formula & case & theory & remark & result \\
\hline
SiHCH2CHCH2* → CH2CHCH2* + SiH* over the Si-terminated (011) facet of RhSi (MnP-type structure, b < a < c) & - & harmonic transition-state theory on optB88-vdW//rev-vdW-DF2 & the same calculation in rev-vdW-DF2 missed its lab check on barriers & log10 of the forward rate constant in s⁻¹ at 200 °C 9.3; log10 of the forward rate constant in s⁻¹ at 300 °C 10.2; log10 of the forward rate constant in s⁻¹ at 400 °C 10.9; log10 of the site-normalized backward rate constant in s⁻¹ at unit coverages, 300 °C 11.4 \\
the reaction BOC(CF3)(CHC(CF3)(O))* → hfac* + B* on Rh(211) & hfac: hexafluoroacetylacetonate & harmonic transition-state theory on optB88-vdW//rev-vdW-DF2 & the same calculation in rev-vdW-DF2 missed its lab check on barriers; the barrier may be too low, as DFT didn't follow the whole path & log10 of the forward rate constant in s⁻¹ at 200 °C -1.7; log10 of the forward rate constant in s⁻¹ at 300 °C 1.0; log10 of the forward rate constant in s⁻¹ at 400 °C 2.9; log10 of the site-normalized backward rate constant in s⁻¹ at unit coverages, 300 °C 6.1 \\
CCHCHCO* + O* -> CCCHCO* + OH* on Mo (110) & - & harmonic transition-state theory on r²SCAN+rVV10//rev-vdW-DF2 & the same calculation in rev-vdW-DF2 missed its lab check on barriers & log10 of the forward reaction rate per site in s⁻¹ at unit coverages and 200 °C -8.1; log10 of the forward reaction rate per site in s⁻¹ at unit coverages and 300 °C -4.3; log10 of the forward reaction rate per site in s⁻¹ at unit coverages and 400 °C -1.7; log10 of the site-normalized backward rate constant in s⁻¹ at unit coverages, 300 °C 5.2 \\
the reaction Ni(CH3CH(CH3)NCHCNCH(CH3)CH3)* → Ni* + CH3CH(CH3)NCHCNCH(CH3)CH3* on Si-terminated NiSi2(111) & - & harmonic transition-state theory on RPBE//rev-vdW-DF2 & no saddle, as the path falls straight to the products & log10 of the forward rate constant in s⁻¹ at 200 °C 3.5; log10 of the forward rate constant in s⁻¹ at 300 °C 5.0; log10 of the forward rate constant in s⁻¹ at 400 °C 6.1; log10 of the site-normalized backward rate constant in s⁻¹ at unit coverages, 300 °C 5.3 \\
surface reaction Mo(NH)(CO)2(ads) → Mo(NH)(CO)(ads) + CO(ads) on Mo/N-terminated β-Mo2N(001) & - & harmonic transition-state theory on RPBE//rev-vdW-DF2 & - & log10 of the forward rate constant in s⁻¹ at 200 °C 4.4; log10 of the forward rate constant in s⁻¹ at 300 °C 5.8; log10 of the forward rate constant in s⁻¹ at 400 °C 6.8; log10 of the site-normalized backward rate constant in s⁻¹ at unit coverages, 300 °C 6.6 \\
Ti(CH3)Cl3* → Ti(CH3)Cl2* + Cl* on the Si-terminated C54-TiSi2(111) surface & - & harmonic transition-state theory on r²SCAN+rVV10//rev-vdW-DF2 & the same calculation in rev-vdW-DF2 missed its lab check on barriers & log10 of the forward rate constant in s⁻¹ at 200 °C 4.6; log10 of the forward rate constant in s⁻¹ at 300 °C 6.1; log10 of the forward rate constant in s⁻¹ at 400 °C 7.1; log10 of the reactive sticking coefficient at 300 °C -3.0 \\
reaction IrCp(CO)2* → Ir(CO)2* + (Cp)* on Al/Ir-terminated IrAl(110) & - & harmonic transition-state theory on RPBE//rev-vdW-DF2 & DFT didn't follow the whole path & log10 of the forward rate constant in s⁻¹ at 200 °C 4.4; log10 of the forward rate constant in s⁻¹ at 300 °C 6.0; log10 of the forward rate constant in s⁻¹ at 400 °C 7.1; log10 of the site-normalized backward rate constant in s⁻¹ at unit coverages, 300 °C 4.0; log10 of the reactive sticking coefficient at 300 °C -2.4 \\
surface step Al(Me-amd)(CH3)* → Al(CH3)* + Me-amd* on the Al/Co-terminated CoAl(110) surface & Me-amd: N,N'-dimethylacetamidinate & harmonic transition-state theory on r²SCAN+rVV10//rev-vdW-DF2 & the same calculation in rev-vdW-DF2 missed its lab check on barriers; the slab's lower magnetic state isn't used & log10 of the forward rate constant in s⁻¹ at 200 °C 9.9; log10 of the forward rate constant in s⁻¹ at 300 °C 10.1; log10 of the forward rate constant in s⁻¹ at 400 °C 10.3; log10 of the site-normalized backward rate constant in s⁻¹ at unit coverages, 300 °C 7.3 \\
the reaction Al(Me-amd)(CH3)2* → Al(Me-amd)(CH3)* + CH3* on Ru(10-11) & Me-amd: N,N'-dimethylacetamidinate & harmonic transition-state theory on r²SCAN+rVV10//rev-vdW-DF2 & the same calculation in rev-vdW-DF2 missed its lab check on barriers; the saddle is mainly another motion than the bond's breaking & log10 of the forward rate constant in s⁻¹ at 200 °C 11.6; log10 of the forward rate constant in s⁻¹ at 300 °C 11.8; log10 of the forward rate constant in s⁻¹ at 400 °C 11.9; log10 of the site-normalized backward rate constant in s⁻¹ at unit coverages, 300 °C 3.2; log10 of the reactive sticking coefficient at 300 °C 0.0 \\
the reaction CH3CH* → CH3* + CH* on Al-terminated Al3Ti(110) & - & harmonic transition-state theory on r²SCAN+rVV10//rev-vdW-DF2 & the same calculation in rev-vdW-DF2 missed its lab check on barriers & log10 of the forward rate constant in s⁻¹ at 200 °C -1.0; log10 of the forward rate constant in s⁻¹ at 300 °C 1.5; log10 of the forward rate constant in s⁻¹ at 400 °C 3.2; log10 of the site-normalized backward rate constant in s⁻¹ at unit coverages, 300 °C 0.9 \\
cleavage of iodine from surface-bound SiFI2, with SiFI and I both staying adsorbed, on tetragonal MoSi2(112) terminated by silicon & - & harmonic transition-state theory on RPBE//rev-vdW-DF2 & - & log10 of the forward rate constant in s⁻¹ at 200 °C 11.9; log10 of the forward rate constant in s⁻¹ at 300 °C 12.0; log10 of the forward rate constant in s⁻¹ at 400 °C 12.1; log10 of the site-normalized backward rate constant in s⁻¹ at unit coverages, 300 °C 8.2 \\
surface decomposition of AlHCl2* to AlHCl* + Cl* on the Al termination of RuAl(100) & - & harmonic transition-state theory on RPBE//rev-vdW-DF2 & - & log10 of the forward rate constant in s⁻¹ at 200 °C 6.3; log10 of the forward rate constant in s⁻¹ at 300 °C 7.5; log10 of the forward rate constant in s⁻¹ at 400 °C 8.3; log10 of the site-normalized backward rate constant in s⁻¹ at unit coverages, 300 °C 9.2; log10 of the reactive sticking coefficient at 300 °C 0.0 \\
PH2* → PH* + H* on Ir(111) & - & harmonic transition-state theory on r²SCAN+rVV10//rev-vdW-DF2 & the same calculation in rev-vdW-DF2 missed its lab check on barriers & log10 of the forward rate constant in s⁻¹ at 200 °C 11.2; log10 of the forward rate constant in s⁻¹ at 300 °C 11.5; log10 of the forward rate constant in s⁻¹ at 400 °C 11.7; log10 of the site-normalized backward rate constant in s⁻¹ at unit coverages, 300 °C 4.4 \\
WF6* + Si* -> WF5* + SiF* on W (110) & - & harmonic transition-state theory on optB88-vdW//rev-vdW-DF2 & the same calculation in rev-vdW-DF2 missed its lab check on barriers; an adsorbed state has a lower form, perhaps behind a barrier & log10 of the forward reaction rate per site in s⁻¹ at unit coverages and 200 °C 5.7; log10 of the forward reaction rate per site in s⁻¹ at unit coverages and 300 °C 7.0; log10 of the forward reaction rate per site in s⁻¹ at unit coverages and 400 °C 7.9 \\
CCCHCHCHO* → CHCHCHCC* + O* on Cu(111) & - & harmonic transition-state theory on RPBE//rev-vdW-DF2 & - & log10 of the forward rate constant in s⁻¹ at 200 °C -7.8; log10 of the forward rate constant in s⁻¹ at 300 °C -4.3; log10 of the forward rate constant in s⁻¹ at 400 °C -1.9; log10 of the site-normalized backward rate constant in s⁻¹ at unit coverages, 300 °C 4.8 \\
Ta(CH3O)2(NH)* isomerization to Ta(CH3OH)(CH3O)N* on ε-TaN(10-11) (N termination) & - & harmonic transition-state theory on RPBE//rev-vdW-DF2 & - & log10 of the forward rate constant in s⁻¹ at 200 °C -6.6; log10 of the forward rate constant in s⁻¹ at 300 °C -3.2; log10 of the forward rate constant in s⁻¹ at 400 °C -0.9; log10(k_−1/s⁻¹), reverse step, T = 300 °C 10.2 \\